First-principles data

formula; space group; system; functional; remark; result
ordered Cd₀.₄Hg₀.₄Zn₀.₂Se; #119; S_Se defect (next to 2 Cd and 2 Zn), with 10% sulfur; rVV10+U; -; calculated HOMO-LUMO energy gap ΔEHL 0.000 eV
ordered Mg₀.₂₅Hg₀.₇₅Se₀.₅Te₀.₅; #25; Cuᵢ (q = 0) defect, 32-atom supercell; r2SCAN+rVV10; -; calculated HOMO-LUMO energy gap ΔEHL 0.000 eV
RbBeCl3; C2/m; K substituting for Rb, 1 in 6; MS-PBEl; doubtful: it includes the strain energy of another functional's geometry; substitution energy 0.1 eV
Be₂SnPbSb₄; #82; -; vdW-DF2; -; average volume per atom 32 Å³ per atom
Sc₁₀Ge₄N₃; #139; F_N defect (site 1 of 2), 1 in every 6 substituted; r2SCAN; -; substitution energy 0.7 eV
FeCo₂NiB₄; #6; -; BLYP; -; N(E) within ~0.4 eV of EF 0.391 states/eV per atom
ordered Zr₁.₇₅Ti₀.₂₅Si; #38; -; PBEsol+DMFT; -; "largest lasting magnetic moment of any d shell in the paramagnetic regime 0.104 μB; largest instantaneous d-shell magnetic moment 1.625 μB; quasiparticle mass enhancement 1.034"
ordered Cd₀.₅Zn₀.₅S(100) surface; #31; 7.9 Å thin film; MGGAC; -; E_vac − E_VBM 6.7 eV
BaSrIrGa; #160; -; PET-OMAD-S (machine-learned potential); -; average volume per atom 34 Å³ per atom
MgTiAu₄(010) surface; #65; 8.6 Å thin film; MS-PBEl; -; N(E) within ~0.2 eV of EF 0.809 states/eV per atom
Ga2AlB3As6; P1; Te substituting for As (site 5 of 6), 1 in 24; PET-OMAD-S (machine-learned potential); -; substitution energy 0.7 eV
Ti2AlC; R3m; (11-20) surface, 4.5 Å film; r2SCAN+D3(BJ)-ATM; -; γ_surf 2.8 J/m2
SiGe; P4122; (001) surface, 6.9 Å film, hydrogen-capped; GAM; -; electron affinity 3.2 eV
Hf₆Ni₂CO; #12; -; PBEsol+DMFT; -; "largest lasting magnetic moment of any d shell in the paramagnetic regime 0.039 μB; largest instantaneous d-shell magnetic moment 1.062 μB; quasiparticle mass enhancement 1.057"
Hf₂Si; #140; Sn_Si defect, 1 in every 8 substituted; r2SCAN+SOC; -; N(E) within ~0.4 eV of EF 0.406 states/eV per atom
Hf4S7Te; Pm; -; rVV10; -; N(E) within ~0.4 eV of EF 0.169 states/eV per atom